DFT results

[HSE06] MgZn2N2 (#164), Li_{Zn} defect: (0/-1) defect level above the top of the valence band = 0.01 eV, (0/-1) defect level below the bottom of the conduction band = 1.44 eV
[r2SCAN with HSE06 band edges] tetragonal YOF (P4/nmm), Y vacancy: number of unpaired electrons per defect of charge -3 = 0.00
[r²SCAN] Ba4YCo3O12 (#12), (110) facet, Y termination above Ba: electron work function = 1.74 eV
[HSE06] Ag2Ga2Te3S (C2), (110) surface, ending in S over Ga, from the bulk band edges: ionization energy = 5.77 eV
[r²SCAN] MgTa0.5Bi1.5O6 (P42/mnm), random alloy: formation energy per atom = -1.81 eV/atom
[r2SCAN+rVV10] Sr2ZnSbN (#11), (001) facet, Sr termination above Sb, from the bulk band edges: electron affinity = 1.89 eV
[r²SCAN] Sr2FeCrAsO3 (#129), neutral V_{O} defect, Wyckoff 2c, x = 0.25, y = 0.25, z = 0.57, oxygen-rich: energy of formation with atoms fixed at their unrelaxed positions = 5.40 eV, change in net magnetic moment = 0.2 μ_B
[r²SCAN] Ni3In2Se2 (#166), neutral V_{Se} defect, Se-rich limit: formation energy E_f = 2.32 eV